First-principles data

According to PBE0-D3(BJ), gaseous Ti(iBu)(NMe2)3 has a d_Ti-C (central atom-ligand bond) of 2.118 Å, a d_Ti-N (central atom-ligand bond) of 1.890 Å, an intrinsic atomic orbital charge on the central Ti of 1.31 e and a net atomic charge of the central titanium atom by Bader partitioning of 2.06 e.
According to r²SCAN (VASP), boron substituting for carbon at a (0001) quadruple Shockley-type stacking fault, (4,4) in Zhdanov notation, in SiC [P6₃mc] (4H, Zhdanov sequence towards the Si face, q = -1) (remark: not checked against measurements; uncertain by about 0.01 eV from the potential step across the fault) has an energy change on moving the guest from a bulk cubic site on its lower-energy side of the polar fault to the site nearest the fault plane (negative if bound) of 0.203 eV and an energy change on moving the guest from a bulk cubic site on its lower-energy side of the polar fault to the lowest-energy site near the fault (negative if bound) of 0.132 eV.
According to rev-vdW-DF2, the reaction Mo(PhMe)2(g) + 7 N2H4(g) → Mo(s) + 14 HCN(g) + 15 H2(g) (remark: this method missed its lab check, putting depositions too far uphill) has a ZPE-uncorrected reaction energy (electronic energies only) of 16.55 eV, a ΔG_rxn (200 °C, each gas at 1 bar) of -1.95 eV, a ΔG_rxn (300 °C, each gas at 1 bar) of -4.94 eV and a ΔG_rxn (400 °C, each gas at 1 bar) of -7.96 eV.
According to rev-vdW-DF2//r²SCAN+rVV10, the reaction O-H* + HfCl4 → O-HfCl3* + HCl at a full inhibitor layer of (dimethylamino)trimethylsilane (bound by SiMe3(NMe2) + H* → SiC3H9* + C2H7N; 2.7 per nm²) on OH-terminated a-MoO₃ (4.1 OH/nm²) as a model for molybdenum native oxide (in-plane cell area 1.46 nm²) (remark: not checked against measurements; a surface atom is drawn up, over an unknown barrier; one patch of a glass that a learned potential made) has an E(separated products) − E(separated reactants) of 0.36 eV.
According to r²SCAN+rVV10, the reaction HfCl4 → HfCl3* + Cl* (dissociative adsorption) on (2×2) oxygen-covered Ru(0001) surface at 1/4 monolayer coverage in hcp sites (in-plane supercell area 1.01 nm²) (remark: this method missed its lab check on barriers) has an energy barrier measured from the adsorbed state of 0.36 eV, a TS energy vs. separated reactants of -2.45 eV and a reverse activation energy of 0.23 eV.
At the r²SCAN level, an O atom (bonded to 2 In, 1 Ga and 1 Zn; 2.40 Å from the defect) at an O vacancy (charge +2; the missing O was bonded to 2 In, 1 Ga and 1 Zn; nearest metals Ga at 2.2 Å, Zn at 2.4 Å, In at 2.4 Å, In at 3.0 Å and Zn at 3.4 Å) in amorphous form of InGaZnO₄ (remark: such values missed their lab check; a learned potential made the glass) shows a ¹⁷O quadrupolar coupling constant C_Q of 4.48 MHz and an asymmetry parameter η of the electric field gradient tensor of 0.74.
At the harmonic transition-state theory on rev-vdW-DF2 level, the elementary step CCHCHC* → CHCHC* + C* over Ir(111) in the presence of 3.9 preadsorbed O* per nm² (slab cell with a surface area of 1.03 nm²) (remark: this method missed its lab check on clean surfaces' barriers) shows a log10(k_1/s⁻¹), forward step, T = 200 °C of -4.7, a log10(k_1/s⁻¹), forward step, T = 300 °C of -1.5, a log10(k_1/s⁻¹), forward step, T = 400 °C of 0.7 and a log10 k_b (s⁻¹ per site, unit coverages) at 300 °C of 5.8.
According to r²SCAN+rVV10, pyrrole adsorbed on methylated amorphous SiO2 (a model of SiOCH), with 2.8 Si-CH3 and 1.4 OH per nm² (1.45 nm² cell) (remark: one patch of a glass that a learned potential made; the slab may have a lower form) has a nearest-neighbor distance from the molecule's H to surface O of 2.13 Å and a net Bader charge of the adsorbed molecule of 0.03 e.